DFT results

La3Ag4Sn2Ge2 (Immm)
functional: DFT (r2SCAN)
ε_2 at 3 eV excluding the intraband (Drude) term: 16
ε_2 at 5 eV excluding the intraband (Drude) term: 7.4

HfZr2CoCu2Al3 (Amm2)
functional: DFT (r2SCAN)
ε_2 at 0.5 eV excluding the intraband (Drude) term: 57
ε_2 at 0.75 eV excluding the intraband (Drude) term: 39
ε_2 at 1 eV excluding the intraband (Drude) term: 34
ε_2 at 1.25 eV excluding the intraband (Drude) term: 27
ε_2 at 1.5 eV excluding the intraband (Drude) term: 25
ε_2 at 2 eV excluding the intraband (Drude) term: 19

Mg3Ga2 (P4/mbm)
functional: DFT (r2SCAN)
ε_2 at 0.5 eV excluding the intraband (Drude) term: 71
ε_2 at 0.75 eV excluding the intraband (Drude) term: 39
ε_2 at 1 eV excluding the intraband (Drude) term: 25
ε_2 at 1.25 eV excluding the intraband (Drude) term: 48
ε_2 at 1.5 eV excluding the intraband (Drude) term: 43
ε_2 at 2 eV excluding the intraband (Drude) term: 24

La2Rh4PtB4 (Fmmm)
functional: DFT (r2SCAN)
ε_2 at 0.5 eV excluding the intraband (Drude) term: 38
ε_2 at 0.75 eV excluding the intraband (Drude) term: 25
ε_2 at 1 eV excluding the intraband (Drude) term: 24
ε_2 at 1.25 eV excluding the intraband (Drude) term: 27
ε_2 at 1.5 eV excluding the intraband (Drude) term: 22
ε_2 at 2 eV excluding the intraband (Drude) term: 17

Ca2Ni3P4 (P-4m2)
functional: DFT (r2SCAN)
ε_2 at 0.5 eV excluding the intraband (Drude) term: 52
ε_2 at 0.75 eV excluding the intraband (Drude) term: 28
ε_2 at 1 eV excluding the intraband (Drude) term: 19
ε_2 at 1.25 eV excluding the intraband (Drude) term: 14
ε_2 at 1.5 eV excluding the intraband (Drude) term: 11
ε_2 at 2 eV excluding the intraband (Drude) term: 8.0

Mg3In3Sn2 (Pmmm)
functional: DFT (r2SCAN)
ε_2 at 3 eV excluding the intraband (Drude) term: 8.7
ε_2 at 5 eV excluding the intraband (Drude) term: 1.4

Sr2MgPt4Ga3 (P-4m2)
functional: DFT (r2SCAN)
ε_2 at 3 eV excluding the intraband (Drude) term: 7.7
ε_2 at 5 eV excluding the intraband (Drude) term: 5.3

SrCaPtAg (Amm2)
functional: DFT (r2SCAN)
ε_2 at 3 eV excluding the intraband (Drude) term: 8.1
ε_2 at 5 eV excluding the intraband (Drude) term: 3.5

Zr4IrN2 (Cmcm)
functional: DFT (r2SCAN)
ε_2 at 0.5 eV excluding the intraband (Drude) term: 75
ε_2 at 0.75 eV excluding the intraband (Drude) term: 52
ε_2 at 1 eV excluding the intraband (Drude) term: 33
ε_2 at 1.25 eV excluding the intraband (Drude) term: 27
ε_2 at 1.5 eV excluding the intraband (Drude) term: 22
ε_2 at 2 eV excluding the intraband (Drude) term: 15

WRh8 (I4/mmm)
functional: DFT (r2SCAN)
ε_2 at 3 eV excluding the intraband (Drude) term: 23
ε_2 at 5 eV excluding the intraband (Drude) term: 5.7

Pd3Cu3Al2 (Pmmm)
functional: DFT (r2SCAN)
ε_2 at 3 eV excluding the intraband (Drude) term: 8.9
ε_2 at 5 eV excluding the intraband (Drude) term: 5.8

Ni3Pd5 (P4/mmm)
functional: DFT (r2SCAN)
ε_2 at 3 eV excluding the intraband (Drude) term: 9.9
ε_2 at 5 eV excluding the intraband (Drude) term: 4.9